Calculations on SrIrSn$_5$ (P4/mmm, #123) with DFT (r2SCAN) yield a CIELAB lightness L* of 81, an a* (CIELAB colour) of 1, a CIELAB b* of -1 and a C*$_{ab}$ of 1.
Calculations on TiMn3Ga2C2 (P3m1) with DFT (r2SCAN) yield an electronic density of states at the Fermi level N(E$_F$) of 0.34 per eV per atom.
Calculations on ZrTi$_2$Se$_4$ (C2/m, #12) with DFT (r2SCAN) yield a m(Zr) of -0.11 μB and a m(Ti) of 0.78 μB.
Calculations on LaScCo$_4$B$_4$ (P4/mmm, #123) with DFT (r2SCAN) yield a CIELAB lightness L* of 77, an a* (CIELAB colour) of 3, a CIELAB b* of 7 and a C*$_{ab}$ of 8.
Calculations on Rb$_4$H$_2$IBr (P2/m, #10) with r²SCAN+rVV10 yield a calculated minimum direct energy gap of 3.75 eV and a calculated band gap with SOC of 3.67 eV.
With r²SCAN+rVV10, we obtain for C$_{16}$H$_{12}$CuN$_8$ (C2/c, #15) a ⟨V$_{Bader}$⟩(Cu) of 9.3 Å^3, a ⟨V$_{Bader}$⟩(C) of 9.7 Å^3, a ⟨V$_{Bader}$⟩(N) of 17.2 Å^3 and a ⟨V$_{Bader}$⟩(H) of 6.1 Å^3.
With DFT (r2SCAN), we obtain for Ba$_2$Ag$_5$Ge$_3$ (P$\bar{4}$m2, #115) an interband imaginary permittivity ε″ at 3 eV of 9.9 and an interband imaginary permittivity ε″ at 5 eV of 5.2.
Calculations on Cs$_2$CuHgBr$_6$ (I4/mmm, #139) with hybrid DFT (HSE06) yield a size of the largest magnetic moment inside any copper atomic sphere of 0.52 μB.
With DFT (r2SCAN), we obtain for RhPt$_6$Cu$_2$ (P4$_2$/mnm, #136) an interband imaginary permittivity ε″ at 0.5 eV of 163, an interband imaginary permittivity ε″ at 0.75 eV of 129, an interband imaginary permittivity ε″ at 1 eV of 111, an interband imaginary permittivity ε″ at 1.25 eV of 66, an interband imaginary permittivity ε″ at 1.5 eV of 44 and an interband imaginary permittivity ε″ at 2 eV of 26.
With DFT (r2SCAN), we obtain for Zr$_6$CN (P$\bar{3}$1c, #163) an ε′(633 nm) of 2.8 and an imaginary part of the dielectric function at 633 nm of 21.
Calculations on CoPd$_2$Au (P4/mmm, #123) with DFT (r2SCAN) yield a ⟨V$_{Bader}$⟩(Co) of 10.8 Å^3, a ⟨V$_{Bader}$⟩(Pd) of 15.4 Å^3 and a ⟨V$_{Bader}$⟩(Au) of 17.2 Å^3.
Calculations on K$_3$PdH$_3$ (P4$_2$/mnm, #136) with hybrid DFT (HSE06) yield a calculated band gap of 2.5 eV.
Calculations on Tl$_2$AgNpCl$_8$ (P2/m, #10) with r²SCAN+U yield a largest spin magnetic moment in an atom-centered sphere of 2.87 μB.
With DFT (r2SCAN), we obtain for Sc$_3$Hf$_4$NbN$_8$ (R$\bar{3}$m, #166) an ε′(633 nm) of -10 and an imaginary part of the dielectric function at 633 nm of 3.0.
Calculations on MgNiPt$_4$Ga$_2$ (P4/mmm, #123) with DFT (r2SCAN) yield a ⟨V$_{Bader}$⟩(Mg) of 4.8 Å^3, a ⟨V$_{Bader}$⟩(Ni) of 10.4 Å^3, a ⟨V$_{Bader}$⟩(Pt) of 19.1 Å^3 and a ⟨V$_{Bader}$⟩(Ga) of 11.1 Å^3.
With DFT (r2SCAN), we obtain for PtO (P42/mmc) an ε′(633 nm) of 11 and an imaginary part of the dielectric function at 633 nm of 2.8.